Within DFT-r2SCAN, Ca5Pd2Bi (I4/mcm, No. 140) is found to have a mean interband ε2 from 800 to 2500 nm of 24.